DFT results

HSEsol gives NaSrIn3P4 [P-43m] a calculated band gap of 0.81 eV.